ωB97M-V/SMD//B3LYP-D4 with no outer waters gives [Cu(C₂H₂O₂S)(H₂O)₂]- (solvent: water) (distorted T-shaped, singlet, ligand bound by 1 thiol S; ligand, in any protonation state: thioglycolate) a Wiberg bond order from Cu to the ligand's thiol S of 0.44, a lowest Wiberg bond order from Cu to water of 0.06 and a highest Wiberg bond order from Cu to water of 0.13.